A Cl atom (in Cl2Hf; bonded to Hf) of the adsorbed product of the step HfCl3* → HfCl2* + Cl* (earlier: HfCl4 dissociates at its bond to Cl) on bare monoclinic HfO2(-111) (coverage 0.76 per nm²) was studied in HSE06 ΔSCF on r2SCAN+rVV10 geometries (remark: its lab check passed, but had no case like this; the product may have lower forms), where its Cl 2p3/2 core-level binding energy (CLBE, from the surface's pre-adsorption vacuum level, aligned to one measured peak) equals 203.84 eV.

Within PBEsol ΔSCF on r2SCAN+rVV10 geometries, a surface Ga atom (bonded to 4 O, and to F of the adsorbate; 1.1 Å below the adsorbate-free surface's top heavy atom) beside the adsorbed product of the step O-H* + WF6 → O-WF5* + HF on amorphous InGaZnO4 with 6.9 OH per nm² (coverage 0.86 per nm²) (remark: its lab check passed, but had no case like this; one small patch, and a learned potential made the glass; the surface is metastable, as it has a lower form; the product may have lower forms) is found to have a ΔBE(Ga 2p3/2) vs. the substrate peak of 0.72 eV.

Within RPBE//r2SCAN+rVV10, the reaction O-SiH2(NEt2)* + O → O-SiH(NEt2)* + OH (hydrogen abstraction by a radical; following O-H* + SiH2(NEt2)2 → O-SiH2(NEt2)* + HNEt2; the grafted Si is bonded to one O of the surface) on α-cristobalite SiO2(101) with single silanols (one OH per surface Si) at 4.9 per nm² (1.63 nm² supercell) (remark: not checked against measurements; the path was followed in a higher electronic state) is found to have an energy of the adsorbed products relative to the separated reactants, before desorption of -6.07 eV and an energy required to desorb the gaseous product of 5.41 eV.

AlCl3 adsorbate on a hydroxylated monoclinic ZrO2(-111) surface with a bridging OH coverage of 4.5 per nm² (not dissociated, surface concentration 0.75E14 cm-2) was studied in RPA@PBEsol//r2SCAN+rVV10 (remark: not checked against measurements; counts from the monomer, though the vapour can be largely dimers; a bond of the surface opens), where its E_ads (negative for stable adsorption) equals -3.46 eV.

Within ωB97M-V//r2SCAN+rVV10, the etch step (*Si)3SiF + F2(g) → (*Si)2SiF2 + *SiF (F2 breaking the Si-Si back bond) on Si(111) with one H on each top Si atom (1.15 nm² supercell) (remark: not checked against measurements) is found to have a reaction energy with the separated reactants as the zero of energy of -7.08 eV.

A Si atom (in C6H16NSi; bonded to 2 H and N, and to 3 Mo of the surface) of reacted SiH3(NiPr2) (split into C6H16NSi (on Mo) and H (on Mo)) on clean Mo(110) (areal coverage of 0.89 per square nanometer) was studied in RPBE ΔSCF on r2SCAN+rVV10 geometries (remark: its lab check passed, but had no case like this; other products may be lower), where its Fermi-referenced Si 2p3/2 XPS binding energy calibrated to a single measured peak equals 99.97 eV.

the Ta-decorated (0001) Σ7 twist GB in HCP Ru (substitutional solute on the Ru site, 2.26 atoms nm⁻²) was studied in r2SCAN + Landauer transport (remark: this method missed its lab check on pure metals' clean boundaries; the solute changed the boundary's structure; may not be converged), where its increase in resistance-area product over the clean boundary equals 0.080 fΩ m², its AR equals 0.708 fΩ m², its average reflection probability R equals 54.4 % and its area-normalized Landauer conductance equals 0.7689 ×10¹⁵ S/m².

A Ga atom (neighbours O at 1.85, 1.86, 1.88 and 1.89 Å; nearest metal Ga at 2.95 Å; 5.09 Å from the defect) at an O vacancy holding one H (charge 0; as H on metal; the missing O was bonded to 1 Ga and 3 Zn; nearest metals Zn at 1.5 Å, Ga at 2.1 Å, Zn at 2.6 Å, Zn at 3.1 Å and Ga at 3.2 Å) in amorphous phase of In-Ga-Zn-O with 1:3:6 cation stoichiometry was studied in HSE06 on r2SCAN geometries (remark: a learned potential made the glass; this form is never the stable one in HSE06), where its local s spin magnetization inside the PAW sphere equals 0.001 electrons, its p contribution to the atom's net spin in its projector augmented-wave (PAW) sphere equals 0.001 electrons and its n_d↑ − n_d↓ in the atom's PAW sphere equals 0.001 electrons.

The reaction N-H* + Ru(tmm)(CO)3 → N-Ru(CO)3(tmm·H)* (Ru(tmm)(CO)3 = tricarbonyl(trimethylenemethane)ruthenium) at a full inhibitor layer of butyltrihydroxysilane (bound by Si(nBu)(OH)3 + NH2* → SiC4H11O3* + NH3; 3.4 per nm²) on amorphous Si3N4 with 4.3×10¹⁴ cm⁻² NH2 and 4.3×10¹⁴ cm⁻² NH (surface cell area 1.16 nm²) was studied in optB88-vdW//r2SCAN+rVV10 (remark: not checked against measurements; from a constrained structure, not a true saddle; its edge-sharing tetrahedra may be unusually reactive; one patch of a glass that a learned potential made; the slab has a lower form), where its transition-state energy referenced to the reactants at infinite separation equals 3.76 eV, its barrier height measured from the adsorbed state equals 4.48 eV and its increase in TS energy caused by the inhibitor, relative to the uninhibited surface, each at its best site equals 3.63 eV.